DFT results

| formula | space group | method | result |
|---|---|---|---|
| C15 TiCr2 | - | r2SCAN meta-GGA | per-atom electron population of the occupied Ti(3d) states 2.8; centre of gravity of the occupied Ti 3d states with respect to the Fermi energy -1.38 eV; per-atom electron population of the occupied Cr(3d) states 5.2; centre of gravity of the occupied Cr 3d states with respect to the Fermi energy -1.78 eV |
| TiPt3Al | C2/c, No. 15 | r2SCAN meta-GGA | second-order elastic constant C11 350 GPa; second-order elastic constant C12 173 GPa; second-order elastic constant C13 146 GPa; second-order elastic constant C22 315 GPa; second-order elastic constant C23 157 GPa; second-order elastic constant C33 359 GPa |